Simulation summary

KMg4P3 (space group R-3m) / r2SCAN+D3(BJ) / lowest optical phonon at the zone centre (negative if imaginary) 100.4 cm⁻¹ / mean electronic relative permittivity 5.979 / long-wavelength refractive index (mean over directions) 2.445
Cd3Mn2SeTe4 (space group I-4m2) / PET-OMat-S+D3(BJ) (machine-learned potential) (remark: not the ground state; without LO-TO splitting) / highest zone-center phonon 210 cm-1
Ba2ScAlO5 (space group Imma) / MACE-MPA-0 (machine-learned potential) / shear modulus (Hill average) 63.41 GPa / Young's modulus (Hill average) 158.7 GPa / Poisson's ratio (Hill average) 0.252 / longitudinal speed of sound in a polycrystal 6.112 km/s / transverse speed of sound in a polycrystal 3.522 km/s / elastic Debye temperature 468.0 K
ZrPt2Ag (space group I4/mmm) / BEEF-vdW / resistivity times mean free path, ρλ (in the basal plane) 17.81 10⁻¹⁶ Ω m² / resistivity times mean free path, ρλ (along c) 11.25 10⁻¹⁶ Ω m²